{"formula": "trigonal dilithium hexafluorozirconate", "xc": "DD-PBE0", "calculated minimum vertical band gap [eV]": 11.96}